Simulation summary

lanthanum scandium oxide (space group Pmm2) (with the lattice vectors of GdScO3) was studied in PBE, where its average nearest-neighbour interatomic distance equals 2.152 Å and its average La-site bond length (6 nearest neighbors) equals 2.387 Å.
nickelous oxide (space group R-3m) was studied in LDA, where its maximum spin magnetic moment on a single atom equals 1.178 μB. In the lab, it shows an ordered moment of 1.8 μB (NaCl type, rhombohedrally distorted, for Ni).
NaNbO2 (space group P63/mmc) was studied in PW91, where its heat of formation equals -2.4 eV/atom.
Within PBE, ferruccite (sodium borofluoride) is found to have a conduction-band effective mass of 0.64 m_0.